First-principles data

formula & space group & system & functional & remark & net magnetic moment μ [Bohr magnetons per atom] & expt. \\
\hline
BiVBr6 & - & freestanding sheet & r²SCAN & - & 0.25 & - \\
fcc Fe & - & - & GGA-PBE & not the ground state & 1.03 & Fe (fcc, Fm-3m): saturation moment per atom = 2.5 μB (film, metastable fcc, epitaxial, high-spin, lattice constant 3.65 A) \\
LiMnIrO4 & No. 74 & - & r²SCAN & - & 0.43 & - \\
MnZnTe2 & No. 164 & - & HSE & not the ground state & 1.24 & - \\
RuCoCdAl & No. 99 & - & revPBE & - & 0.30 & - \\
MnNiZnSn & No. 99 & - & rSCAN & - & 0.92 & - \\
ScMn6Sn6 & No. 191 & FM ordering & optB86b-vdW & - & 0.98 & - \\
Mo2VReS8 & No. 187 & - & vdW-DF-C09 & - & 0.06 & - \\
Eu2Mo2Ni15 & No. 166 & - & PBE+U & - & 0.53 & - \\
Fe2HgZn4 & No. 10 & - & GGA-PBE & - & 0.00 & - \\
Cr3Ag2Se6O18 & No. 2 & - & r²SCAN & - & 0.28 & - \\
FeCo & No. 221 & in the unit cell of TiCo & GGA-PBE & - & 2.36 & unstrained FeCo (ordered CsCl type, Pm-3m): saturation moment per atom = 2.5 μB (298 K, atomically ordered, approximate value) \\
ZnNiFe4O8 & R3m & - & r²SCAN & - & 1.57 & Zn0.5Ni0.5Fe2O4 (alloy, spinel, Fd-3m): saturation moment per atom = 0.714 μB (low temperature) \\
T′-Sm2CuO4 & I4/mmm & on the lattice of Pr2CuO4 & GGA-PBEsol & - & 1.40 & - \\
Mn2SeTe & No. 187 & -3.6% [0001] uniaxial strain, lateral dimensions fixed & GGA-PBEsol & - & 0.00 & - \\
MnO2 & No. 141 & - & DFT-LDA & not the ground state & 0.99 & - \\
W2CoAl5 & No. 123 & +1.5% [100] uniaxial strain, lateral dimensions fixed & GGA-PBEsol & - & 0.21 & - \\
NiCoC2O6 & R-3 & - & GGA-PBEsol & - & 0.50 & - \\
AuCo4In3 & No. 187 & P = 2.5 GPa & GGA-PBEsol & - & 0.84 & - \\
WNb2VO8 & No. 6 & +3% [100] uniaxial strain & GGA-PBE & - & 0.00 & - \\
NiHfO3 & No. 148 & - & GGA-PBE & - & 0.40 & - \\
double perovskite Ba2NiMoO6 & No. 225 & - & AM05 & - & 0.20 & - \\
CsCrSe2O6 & No. 186 & - & r²SCAN & - & 0.30 & - \\
Ca2FeP2O8 & No. 12 & - & r²SCAN & - & 0.00 & - \\